Simulation summary

With r²SCAN, we obtain for CsLaTa2O6 (space group Fm-3m, no. 225) an energy of formation of -2.90 eV per atom.
With PET-OMat-S (machine-learned potential), we obtain for Na2GeMoN4 (space group I-4, no. 82) an energy of formation of -0.41 eV per atom.
Calculations on ordered NaBa0.5Sr0.25Ca0.25Bi (space group C2/m, no. 12) with r2SCAN+SOC (remark: doubtful: it includes the strain energy of another functional's geometry) yield an energy of formation of -0.86 eV per atom.
With PET-OMAD-S+D3(BJ) (machine-learned potential), we obtain for MgBeSnPbP4 (space group Aem2) an energy of formation of -0.06 eV per atom.
With MACE-MPA-0 (machine-learned potential), we obtain for ordered HfSn0.5Si0.5O4 (space group Cmm2, no. 35) an energy of formation of -2.91 eV per atom.
With r2SCAN+D3(BJ), we obtain for C10H12As2O8S2 (space group P-1, no. 2) an energy of formation of -0.40 eV per atom.
With r²SCAN, we obtain for SrSnF6 (space group R-3m) an energy of formation of -3.31 eV per atom.
Calculations on UCu2As2 (space group P-3m1, no. 164) with HSE (remark: doubtful: it includes the strain energy of another functional's geometry) yield an energy of formation of -0.70 eV per atom.
With SCAN, we obtain for ordered Ga0.125Al0.875As (space group Pmm2, no. 25) (remark: doubtful: it includes the strain energy of another functional's geometry) an energy of formation of -0.57 eV per atom.
With r²SCAN, we obtain for Ni7Cu2 (space group P-31m) an energy of formation of 0.04 eV per atom.
With LDA, we obtain for ordered In1.5Ga0.5PBi (space group Amm2, no. 38) (remark: doubtful: it includes the strain energy of another functional's geometry) an energy of formation of 0.00 eV per atom.
With r2SCAN+rVV10, we obtain for CsNaTa2O6 (space group Amm2) an energy of formation of -2.84 eV per atom.
Calculations on KAgZn2F6 (space group P4/mmm, no. 123) with HSE yield an energy of formation of -2.31 eV per atom.
With HSE, we obtain for SnCd6Se5Te2 (space group R3m, no. 160) an energy of formation of -0.60 eV per atom.
Calculations on ordered Sr3Mo0.5W1.5O9 (space group R3, no. 146) with GGA-PBEsol yield an energy of formation of -2.70 eV per atom.
Calculations on filled beta-cristobalite-type CsTaN2 with GGA-PBEsol yield an energy of formation of -0.95 eV per atom.
With LDA, we obtain for Sb4Al3PAs6 (space group R3m, no. 160) (remark: doubtful: it includes the strain energy of another functional's geometry) an energy of formation of 0.03 eV per atom.
Calculations on Tl2CdPbS4 (space group P4/nbm, no. 125) with r²SCAN yield an energy of formation of -0.43 eV per atom.
Calculations on PbSn2HgS4 (space group Cmmm) with r²SCAN yield an energy of formation of -0.37 eV per atom.
Calculations on Sc2AgLi (space group Cmcm) with PET-OMat-S (machine-learned potential) yield an energy of formation of -0.08 eV per atom.
Calculations on Sr3Zn6Al3SiGe2 (space group C2, no. 5) with r2SCAN-L (remark: doubtful: it includes the strain energy of another functional's geometry) yield an energy of formation of -0.37 eV per atom.
With SevenNet-0+D3(BJ) (machine-learned potential), we obtain for scheelite LiLuF4 (started as I41/a) an energy of formation of -3.81 eV per atom.
Calculations on MnCu4Al5 (space group P4/mmm, no. 123) with SevenNet-0 (machine-learned potential) yield an energy of formation of -0.22 eV per atom.
With AM05, we obtain for UCu2Si2 (space group P4/nmm, no. 129) (remark: doubtful: it includes the strain energy of another functional's geometry) an energy of formation of -0.25 eV per atom.